Calculated properties

PBEsol against the same mixture run on monoclinic BaBiAlS4 in P21/c, compare: mixture finished: PBEsol energy relative to the mixture of competing phases = 43 meV/atom
PBEsol against the same mixture run on CaSi(OH)6 in R3, compare: mixture finished: PBEsol energy relative to the mixture of competing phases = 72 meV/atom
PBEsol against the same mixture run on hexagonal Pb2HgF6 in P-62c, compare: mixture finished: PBEsol energy relative to the mixture of competing phases = 16 meV/atom
PBEsol against the same mixture run on rhombohedral BePO3F in R3, compare: mixture finished: PBEsol energy relative to the mixture of competing phases = 16 meV/atom
PBEsol against the same mixture run on tetragonal NaCu3S2 in P-42m, compare: mixture finished: PBEsol energy relative to the mixture of competing phases = 69 meV/atom
PBEsol against the same mixture run on cubic Y3Fe2Al3O12 in Ia-3d, compare: mixture finished: PBEsol energy relative to the mixture of competing phases = 55 meV/atom
PBEsol against the same mixture run on orthorhombic Na4SrSI4 in Pmmn, compare: mixture finished: PBEsol energy relative to the mixture of competing phases = 36 meV/atom
PBEsol against the same mixture run on monoclinic SiB6O11 in C2, compare: mixture finished: PBEsol energy relative to the mixture of competing phases = 10 meV/atom
PBEsol against the same mixture run on tetragonal Sr3Ta5O15 in P4/mmm, compare: mixture finished: PBEsol energy relative to the mixture of competing phases = 12 meV/atom
PBEsol against the same mixture run on orthorhombic SrAlO(BO3) in P212121, compare: mixture finished: PBEsol energy relative to the mixture of competing phases = 33 meV/atom
PBEsol against the same mixture run on FeSi-type PdAl, compare: mixture finished: PBEsol energy relative to the mixture of competing phases = -97 meV/atom
PBEsol against the same mixture run on cubic LiCu3O4 in Pm-3n, compare: mixture finished: PBEsol energy relative to the mixture of competing phases = 9 meV/atom